formula  symmetry  method  net moment [μB per atom]
ordered Hf0.5Zr0.5Ge2  Amm2  PBEsol  0.00